We ran r²SCAN+rVV10 on monoclinic C$_4$H$_5$GdN$_2$O$_7$S [P2$_1$/c, monoclinic] and found that its VBM offset between the two spin channels is 0.01 eV and its energy of the other spin channel's band edge above the conduction band minimum is 0.09 eV.

When Y6SbP3S2 [C2/m] is calculated with r²SCAN, the product of resistivity and electron mean free path along the least favourable axis is 25.5 ×10⁻¹⁶ Ω m².

We ran r²SCAN on tetragonal LaPd$_2$Au [P4/mmm, tetragonal] and found that its ε″ (interband, 0.5 eV) is 17, its ε″ (interband, 0.75 eV) is 25, its ε″ (interband, 1 eV) is 33, its ε″ (interband, 1.25 eV) is 33, its ε″ (interband, 1.5 eV) is 25 and its ε″ (interband, 2 eV) is 17.

When hexagonal MgZrAu$_2$Ga$_2$ [P$\bar{6}$m2, hexagonal] is calculated with r²SCAN, the spectral position of the reflectivity minimum is 520 nm and the reflectivity at the dip is 43 %.

When cubic Sr$_2$GaVO$_6$ [Fm$\bar{3}$m, cubic] is calculated with r²SCAN, the average QTAIM charge of Sr is 1.63 e, the average QTAIM charge of Ga is 2.03 e, the average QTAIM charge of V is 2.37 e and the average QTAIM charge of O is -1.28 e.

When triclinic C$_{17}$H$_{13}$BF$_2$N$_2$O [P$\bar{1}$, triclinic] is calculated with r²SCAN+rVV10, the unsigned quadrupole coupling constant (QCC) of O is 8.45 MHz and the O NQR frequency ν$_{NQR}$ (highest line) is 2.52 MHz.

We ran r²SCAN on tetragonal Y$_2$RuZn$_4$ [P4/nmm, tetragonal] and found that its Y 4d electron count per atom (filled states) is 2.6, its occupied Y 4d band center relative to the Fermi level is -2.09 eV, its Ru 4d electron count per atom (filled states) is 7.8, its occupied Ru 4d band center relative to the Fermi level is -1.84 eV, its Zn 3d electron count per atom (filled states) is 9.9 and its occupied Zn 3d band center relative to the Fermi level is -7.34 eV.

We ran r²SCAN+U on AgNiF3 [Pnma] and found that its Ag 4d electron count per atom (filled states) is 10, its barycentre of the filled part of the Ag 4d band referenced to the valence band edge E$_v$ is -0.49 eV, its Ni 3d electron count per atom (filled states) is 8.1, its barycentre of the filled part of the Ni 3d band referenced to the valence band edge E$_v$ is -2.49 eV, its F 2p electron count per atom (filled states) is 5.7 and its barycentre of the filled part of the F 2p band referenced to the valence band edge E$_v$ is -3.90 eV.

We ran r²SCAN on monoclinic Sr$_3$Pd$_2$As$_4$ [C2/m, monoclinic] and found that its shortest Pd–As bond length is 2.44 Å, its shortest Sr–Pd bond length is 3.24 Å and its shortest Sr–As bond length is 3.25 Å.

When monoclinic Mg$_7$Zn$_2$Al$_2$ [C2/m, monoclinic] is calculated with r²SCAN, the ε″ (interband, 3 eV) is 5.4 and the ε″ (interband, 5 eV) is 1.0.

We ran r²SCAN on tetragonal Sr$_2$MgPd$_3$Ge$_4$ [P$\bar{4}$m2, tetragonal] and found that its ε″ (interband, 3 eV) is 4.1 and its ε″ (interband, 5 eV) is 6.7.

We ran r²SCAN on rhombohedral ZnGeAsP [R3m, rhombohedral] and found that its CIELAB lightness L* is 65, its a* (CIELAB colour) is 1, its CIELAB yellow-blue coordinate b* is -2 and its colour coordinate C* (CIELAB) is 2.

We ran r²SCAN on tetragonal Sc$_6$GaAl$_2$ [P4$_2$/mnm, tetragonal] and found that its theoretical energy gap is 0.0 eV.

We ran r²SCAN+rVV10 on monoclinic NH$_4$Sc(NH$_3$)F$_4$ [C2, monoclinic] and found that its electron effective mass is 6.70 mₑ.

We ran r²SCAN on orthorhombic LiCe$_2$MnS$_5$ [Cmc2$_1$, orthorhombic] and found that its shortest Li–S bond length is 2.32 Å, its shortest Mn–S bond length is 2.36 Å and its shortest Ce–S bond length is 2.86 Å.

We ran r²SCAN+rVV10 on cubic Fr$_2$KInCl$_6$ [Fm$\bar{3}$m, cubic] and found that its shortest In–Cl bond length is 2.51 Å, its shortest K–Cl bond length is 2.94 Å and its shortest Fr–Cl bond length is 3.86 Å.

When Ba2CuAuN [P4/mmm] is calculated with r²SCAN+rVV10, the volume per atom is 24 Å³/atom.

We ran r²SCAN+rVV10 shifted to the HSE06 gap on Ba3NpS6 [R-3c] and found that its theoretical absorption threshold measured from the band-gap energy is 0.04 eV, its threshold energy for direct absorption of 10 per micrometer is 1.89 eV, its α$_{dir}$(589 nm) is 19 per μm and its limiting efficiency of a 0.5-micrometre-thick solar cell based on the direct absorption spectrum is 29.7 %.

We ran r²SCAN+rVV10 on tetragonal RbAg$_2$SbSe$_4$ [I$\bar{4}$2m, tetragonal] and found that its V$_{zz}$ at the Rb nucleus is 0.66 ×10²¹ V/m², its quadrupole asymmetry parameter for rubidium is 0.00, its unsigned quadrupole coupling constant (QCC) of Rb is 2.14 MHz, its Rb NQR frequency ν$_{NQR}$ (highest line) is 1.07 MHz, its V$_{zz}$ at the Ag nucleus is 8.98 ×10²¹ V/m² and its quadrupole asymmetry parameter for silver is 0.00.

We ran r²SCAN on orthorhombic UIrGe [Pnma, orthorhombic] and found that its U-site μ$_{spin}$ magnitude (incl. SOC) is 1.71 Bohr magnetons.

We ran r²SCAN on ScNi2 [Fd-3m] and found that its reflectivity at 450 nm is 57 %, its reflectivity at 550 nm is 62 %, its reflectivity at 633 nm is 71 % and its reflectivity at 650 nm is 72 %.

When Sc3Cu2Cd [P4/mmm] is calculated with r²SCAN, the Sc 3d projected DOS at the Fermi level (states/eV per Sc atom) is 0.85, the Cu 3d projected DOS at the Fermi level (states/eV per Cu atom) is 0.11 and the Cd 4d projected DOS at the Fermi level (states/eV per Cd atom) is 0.014.

We ran r²SCAN+rVV10 on CsInBr4 [Pnma] and found that its volume per atom is 39 Å³/atom.

We ran r²SCAN+rVV10 on monoclinic La$_6$GeSe$_5$ [C2/m, monoclinic] and found that its reflectivity at 450 nm is 19 %, its reflectivity at 550 nm is 24 %, its reflectivity at 633 nm is 26 % and its reflectivity at 650 nm is 26 %.

When C13H16N2O3Pd [P-1] is calculated with r²SCAN+rVV10, the effective mass of holes at 22° to the ac-plane normal is 4.5 mₑ, the hole effective mass at 17° from [101] is 6.4 mₑ and the hole band mass in a direction inclined at 19° to [100] is 38 mₑ.

When triclinic Pb$_2$CoTeO$_6$ [P$\bar{1}$, triclinic] is calculated with r²SCAN+U, the electron effective mass at 10° from [110] is 0.52 mₑ, the electron effective mass at 24° from [1$\bar{1}$1] is 0.69 mₑ and the electron effective mass at 11° from [10$\bar{1}$] is 0.77 mₑ.

When LaBi2Sb2 [Cmcm] is calculated with r²SCAN+rVV10, the CIELAB lightness L* is 81, the a* (CIELAB colour) is 0.00, the CIELAB yellow-blue coordinate b* is 1 and the colour coordinate C* (CIELAB) is 1.

When Ca2Pd3CuAl4 [P-4m2] is calculated with r²SCAN, the ε″ (interband, 0.5 eV) is 123, the ε″ (interband, 0.75 eV) is 69, the ε″ (interband, 1 eV) is 38, the ε″ (interband, 1.25 eV) is 25, the ε″ (interband, 1.5 eV) is 16 and the ε″ (interband, 2 eV) is 9.1.

We ran r²SCAN on rhombohedral YTi$_6$Ge$_4$ [R$\bar{3}$m, rhombohedral] and found that its shear elastic modulus is 66.0 GPa, its Young modulus is 166 GPa, its Poisson's coefficient ν is 0.26, its density is 5.76 g/cc, its bulk modulus of elasticity is 114 GPa and its universal anisotropy is 0.58.

When tetragonal Cs$_2$KMg$_2$Br$_7$ [I4/mmm, tetragonal] is calculated with r²SCAN+rVV10, the energy offset between the first and second valence bands is 0.00 eV.

When tetragonal YbPS$_4$ [I4$_1$/acd, tetragonal] is calculated with r²SCAN, the convex hull distance ΔE$_{hull}$ is 0.0 meV atom⁻¹, the E$_{coh}$ is 3.93 eV/atom, the density is 4.04 g/cc and the DFT+SOC formation energy is -1.067 eV/atom.

When trigonal Ag$_6$I$_5$Cl [P3m1, trigonal] is calculated with r²SCAN+rVV10, the average QTAIM charge of Ag is 0.35 e, the average QTAIM charge of I is -0.30 e and the average QTAIM charge of Cl is -0.58 e.